Computed values

Zr2Hf2N3 (R3m), neutral N vacancy (VN) (next to 3 Hf and 3 Zr), 28-atom cell, from the pure elements
functional: r²SCAN
energy of formation: 3.66 eV

RhLuNaSb (Imm2)
functional: HSE06
calculated E_gap: 0.30 eV

PtNi (I4_1/amd), (001) face, 9.5 Å film
functional: r²SCAN
remark: doubtful
work function: 5.31 eV

Pt2Pd4GeSi2 (P1), neutral Ge-on-Si antisite (site 2 of 2), 27-atom cell
functional: PBEsol
electronic density of states near the Fermi level (within about 0.4 eV): 0.217 states/eV per atom

ordered Cd0.2Hg0.6Zn0.2Te (Imm2), (100) face, 9.1 Å film
functional: r²SCAN
specific surface energy: 0.18 J m⁻²

Al4P2AsSb (P3m1)
functional: r2SCAN+rVV10
atomic volume: 23.0 Å3/atom

Al2Ni2PtCoMn2 (P-4m2), Cd substitutional on Mn (CdMn), 1 in 8
functional: PBEsol
substitution energy E_sub: 0.87 eV

Mo4W4Ta (I4/mmm), (100) face, 14.2 Å film
functional: r2SCAN+SOC
work function: 4.12 eV